Calculated properties

## L12 Pt3Ag in Pm-3m, -1% uniaxial strain along [110]
EAM (force field) results
strain energy: 0.953 meV per atom
σ (uniaxial, tension positive): -2.064 GPa